α-cristobalite SiO2(101) with 4.9 single silanols per nm², loss peak (mostly the O-H stretch of OH bonded to Si) in the infrared difference spectrum (after less before, reacting groups only, field normal to the surface, 20 cm-1 line width) of the step O-SiMe3* + AlMe2(OiPr) → O-AlMe(OiPr)* + SiMe4 (earlier: SiMe3(NMe2) binds at O-H and loses NMe2 as HNMe2), 1.6 nm² cell / r2SCAN+rVV10 (remark: such values missed their lab check in r2SCAN+rVV10; the product may have lower forms) / band position (harmonic approximation): 3783 cm^-1